First-principles data

Task: estimate the r2SCAN result for Ta5Ge3C (space group P63/mcm).
Answer: mean energy of a set of vacancies 0.99 eV